| Crystal | Symmetry | System | Functional | Remark | Result |
|---|---|---|---|---|---|
| a 3-atom Rh cluster on α-cristobalite SiO2(101) with 4.9 Si-CH3 per nm² | - | lowest heaped or upright form | r2SCAN+rVV10 | - | shortest Rh-Rh distance in the cluster 2.36 Å; shortest bond length to surface H 2.06 Å; net Bader charge of the cluster 0.00 e; μ<sub>spin</sub>(cluster), Hirshfeld 3.0 Bohr magnetons; energy to detach the cluster from the support with its shape held frozen (positive if bound) 1.39 eV |
| zinc-blende InP | F-43m | interstitial Fe | r2SCAN+rVV10 with HSE06 band edges | a lower state may be missing; less sure for a partly filled d or f shell | trap level E<sub>t</sub> − E<sub>v</sub> (+/2+) 0.55 eV; trap depth E<sub>c</sub> − E<sub>t</sub> (+/2+) 0.86 eV |
| hydroxylated MgO(111), with 13.1 bridging OH per nm² | - | band of the antisymmetric Mo-O stretch of O bonded to Mo (one mode per cell) at the reacting site after the step O-H* + MoO2Cl2 → O-MoO2Cl* + HCl, 0.9 nm² cell | rev-vdW-DF2 | not checked against measurements; the product may have lower forms | absolute IR intensity A per cell (E-field perpendicular to the surface) 0.0 km/mol |
| silicon | Fd-3m, no. 227 | ordered alloy with C on 1 of 32 Si sites, charge-neutral Si<sub>31</sub>C cell with I-43m symmetry, sheared on the (111) plane in the [11-2] direction, remaining stresses relaxed to zero | DFT (PBEsol) | - | true shear stress at a shear strain of 1.4% 0.76 GPa; true shear stress at a shear strain of 3.5% 1.83 GPa; true shear stress at a shear strain of 7% 3.32 GPa; true shear stress at a shear strain of 10.5% 4.48 GPa; true shear stress at a shear strain of 14% 5.27 GPa; true shear stress at a shear strain of 17.5% 5.82 GPa |
| Lu<sub>2</sub>Cu<sub>2</sub>In | P4/mbm, no. 127 | cell and coordinates from the r²SCAN meta-GGA | r2SCAN with spin–orbit coupling | - | ρ₀λ product along a (constant mean free path approximation) 18.1 ×10⁻¹⁶ Ω m²; c-axis ρ₀λ figure of merit in the constant-mean-free-path approximation 7.92 ×10⁻¹⁶ Ω m²; ρ×λ figure of merit (constant mean free path, from the isotropic average of the conductivity tensor) 12.7 ×10⁻¹⁶ Ω m² |
| wurtzite-structure ZnO containing 8.33 at.% sodium and 8.33 at.% gallium relative to total cations | - | fully relaxed, single Zn<sub>40</sub>Na<sub>4</sub>Ga<sub>4</sub>O<sub>48</sub> SQS | r2SCAN meta-GGA | not checked against measurements | static dielectric constant perpendicular to c at fixed strain 8.87; low-frequency dielectric constant for E ∥ c, clamped cell 9.76 |
| the gas-phase dissociative ionization e⁻ + IrHF3 → IrHF2⁺ + F + 2 e⁻ | - | - | ωB97M-V//ωB97X-D3(BJ) | not checked against measurements | thermochemical threshold at 0 K 13.25 eV |
| zirconium disilicide | Cmcm, no. 63 | Ni on the Si site, 4c Si position, closest atom Si at 2.60 Å | PBEsol + defect scattering theory | not checked against measurements; may not be converged with the cell's size | direction-averaged residual resistivity per atomic percent in the dilute limit 31.0 μΩ cm per at.% |
| amorphous indium gallium zinc oxide with an atomic ratio of In:Ga:Zn = 3:1:1 | - | Ga atom (with a share of the trapped electrons; neighbours O at 1.92, 1.93 and 1.99 Å; nearest metal In at 2.96 Å; 1.58 Å from the defect) at an O vacancy (charge 0; the missing O was bonded to 2 In and 1 Ga; nearest metals Ga at 1.6 Å, In at 1.9 Å, In at 2.6 Å, In at 3.5 Å and In at 3.7 Å) | HSE06 on r2SCAN geometries | such values missed their lab check; a learned potential made the glass; it may ionize in a larger cell | ⁷¹Ga quadrupole coupling constant (C_Q) 14.5 MHz; quadrupolar asymmetry parameter η<sub>Q</sub> 0.70 |
| gaseous NbF3Cl2 | - | name: dichlorotrifluoroniobium | ωB97X-D3(BJ) | - | center-to-ligand d<sub>min</sub>(Nb–F) 1.835 Å; maximum centre-to-ligand Nb–F distance 1.864 Å; Nb–Cl distance (center to ligand) 2.254 Å; ∠Cl–Nb–Cl 116 degrees; minimum Cl-Nb-F angle 91 degrees; max. bond angle Cl-Nb-F 122 degrees |
| the reaction Co(CH3C(O)CHC(CH2)O)* → Co* + CH3C(O)CHC(CH2)O* on Al/Co-terminated CoAl(110) | - | - | harmonic transition-state theory on r2SCAN+rVV10//rev-vdW-DF2 | the same calculation in rev-vdW-DF2 missed its lab check on barriers; the energy of spin polarization is rev-vdW-DF2's; the saddle has no imaginary mode on a rigid slab; the program warned about an electronic state; may be too high, as its change with spin is borrowed; the slab's lower magnetic state isn't used | 200 °C forward rate constant, log10(k/s⁻¹) 6.6; 300 °C forward rate constant, log10(k/s⁻¹) 7.5; 400 °C forward rate constant, log10(k/s⁻¹) 8.2 |
| O in the Σ5 (001) twist grain boundary of BCC Mo | - | area per solute atom of 0.99 nm² | RPBE | the same calculation in r2SCAN missed its lab check | minimum segregation energy over all sites, relative to an interstitial site in bulk Mo (negative if bound) -2.39 eV |